Computed values

Task: estimate the harmonic transition-state theory on optB88-vdW//rev-vdW-DF2 result for the dissociation of adsorbed CH₃CH₂OH to adsorbed CH₃CH₂O and H on Rh(111) with 1.9 preadsorbed acetylacetonate ligands per nm² (1.57 nm² cell, acac: acetylacetonate) (remark: the same calculation in rev-vdW-DF2 missed its lab check on clean surfaces' barriers; the barrier may be too high, as the path starts above the reactants' lowest state; any barrier to entering the layer is left out).
Answer: log10 of the unblocked reaction probability per gas-surface encounter at 300 °C (no blocking by the layer) -2.9

Task: estimate the PBEsol on HSE06 geometries result for the Mg–N complex (MgB–NB) in h-BN (P6₃/mmc, No. 194) (at the measured lattice, charge 0, spin 1/2, about C1 symmetry, nucleus: N with 1 N at 1.41 Å and 2 B at 1.46 to 1.54 Å, 1.41 Å from the atom with the most spin).
Answer: isotropic ¹⁴N hfcc -0.92 MHz, ¹⁴N anisotropic hyperfine constant b (A∥ = a + 2b) 3.88 MHz, C_Q(¹⁴N) 5.20 MHz and spin-up minus spin-down electron count in the atom's Voronoi cell 0.069 electrons

Q: What does HSE06 give for Ba,Mo-codoped polar orthorhombic HfO₂ (Pca2₁) with 3.12% Ba and 3.12% Mo on the cation sites (stress-free, one quasi-random Hf30BaMoO64 cell) (remark: not checked against measurements)?
A: The computed band gap (counting any defect levels) is 3.1 eV.

Task: estimate the r²SCAN ΔSCF result for the O atom (of those within 4 Å) whose 1s level changes most at an O vacancy (charge +2) in amorphous form of InGaZnO₄ (remark: not checked against measurements; a learned potential made the glass; without the cell's charged background, about 0.2 eV higher per unit of positive charge; some sites include a lasting rearrangement of the glass).
Answer: average O 1s chemical shift from the mean oxygen binding energy in the defect-free film (71 sites) 0.36 eV, ΔBE(O 1s) relative to the O mean in the defect-free film (min of 71 sites) -0.61 eV, E_b(O 1s, highest of 71 sites) − E_b(O 1s, defect-free film mean) 1.25 eV and chemical shift of the O 1s binding energy with respect to its average in the defect-free film, averaged over the 5 O atoms bound to 2 In and 1 Ga 0.13 eV

Q: What does PBEsol + transition-state theory with r²SCAN vibrations give for WSi2 (I4/mmm) (0.2 at.% excess Si) (remark: the same calculation in r2SCAN missed its lab check on diffusion in compounds; a lower path may exist; may not be converged with the cell's size)?
A: The activation energy for net-transport (non-tracer) diffusion of whole formula units in the basal plane at 300 °C is 5.12 eV, the log10[D_f.u. (cm² s⁻¹)] for net mass transport, not tracer diffusion, at 100 °C, ⊥ c is -71.9, the log10[D_f.u. (cm² s⁻¹)] for net mass transport, not tracer diffusion, at 300 °C, ⊥ c is -47.8 and the log10[D_f.u. (cm² s⁻¹)] for net mass transport, not tracer diffusion, at 400 °C, ⊥ c is -41.1.

Q: What does r²SCAN give for an In atom (bonded to 4 O and 1 H; to 5 O without the defect; 2.02 Å from the defect) at an O vacancy holding two H (charge +2; as one H on metal and a hydroxyl; the missing O was bonded to 2 In and 1 Ga; nearest metals Ga at 1.7 Å, In at 2.3 Å, In at 2.9 Å, In at 3.3 Å and Zn at 3.4 Å) in amorphous 3:1:1 indium-gallium-zinc oxide (remark: not checked against measurements; a learned potential made the glass; includes a lasting rearrangement of the glass; without the cell's charged background, about 0.2 eV higher per unit of positive charge; with the core hole its sign may differ)?
A: The In 1s binding energy shift without final-state effects, relative to the In average in the defect-free film is 0.83 eV and the initial-state indium 1s core-electron binding energy minus that of the same atom without the defect is 0.52 eV.

Task: estimate the HSE06 ΔSCF result for a Si atom (bonded to 1 O at 1.67 Å, 1 C at 1.86 Å, 1 Si at 2.32 Å and 1 Ge at 2.33 Å; bonded to the added C; 0.7 Å into the Si0.75Ge0.25 from the Si0.75Ge0.25/SiO2 interface at the channel's upper face) at a Si dangling bond (backed by one Ge, one O and one Si) with added CH3 (charge 0; 0.2 Å into the amorphous SiO2 from the Si0.75Ge0.25/SiO2 interface at the channel's upper face) in a stack of HfO₂/SiO₂ on strained Si₀.₇₅Ge₀.₂₅(001) with the in-plane lattice constant of Si (remark: atoms' shifts narrowly missed their lab check; one small model of the interface; the alloy is an ordered stand-in; the frozen core made Si's shifts 12% too large in test molecules).
Answer: Si 2p core-level shift relative to the same atom in the defect-free structure -0.06 eV

Task: estimate the HSE06 result for the O–Te complex (OP–TeP) in zinc-blende GaP (charge +1, spin 1/2, about C1 symmetry, nucleus: Te with 4 Ga at 2.63 to 2.67 Å, part of the defect, 4.43 Å from the atom with the most spin) (remark: this charge is never the stable one; the isotropic part lacks core polarization; in a test radical the isotropic part was over 25% off the all-electron value).
Answer: smallest-magnitude principal value of the ¹²⁵Te hyperfine tensor 4.81 MHz, ¹²⁵Te hyperfine tensor eigenvalue middle in magnitude 7.03 MHz and ¹²⁵Te A_zz (principal hyperfine value of largest magnitude) -19.1 MHz

Q: What does r²SCAN-D4//ωB97X-D3(BJ) give for the gas-phase dissociative ionization e⁻ + LaCl2(NEt2) → LaCl(NEt2) + Cl⁺ + 2 e⁻ (remark: not checked against measurements)?
A: The 0 K thermochemical threshold energy is 18.31 eV.

Q: What does PBEsol give for a Ta-vacancy complex (TaTi–VTi) in alpha-Ti (P6₃/mmc, No. 194) (in the lowest form on its migration path) (remark: a rival form or path lies close; this method missed its lab check)?
A: The lowest eigenvalue of the elastic dipole tensor (positive for lattice expansion) is -4.9 eV, the middle principal value of the elastic dipole tensor P_ij (positive = expands the crystal) is -4.6 eV and the P_1 (elastic dipole principal values ordered P_1 ≥ P_2 ≥ P_3, positive for dilatation of the crystal) is -3.4 eV.

Task: estimate the binary-encounter-Bethe (BEB) theory on Hartree-Fock orbitals with an ωB97M-V threshold result for gaseous SbH2Ph (name: dihydrido(phenyl)antimony) (remark: this method missed its lab check).
Answer: maximum total electron ionization cross section σ_max 17.9 Å²

Task: estimate the rev-vdW-DF2 result for the surface reaction Ru(CH₃CH(CH₂)CH₃)Cl(CO)₃(ads) → RuCl(CO)₃(ads) + CH₃CH(CH₂)CH₃(ads) on RuAl(110) with mixed Al/Ru termination (remark: this method puts whole depositions too far uphill; a ligand is bound by another atom than usual).
Answer: ΔE_rxn (species adsorbed separately) -0.35 eV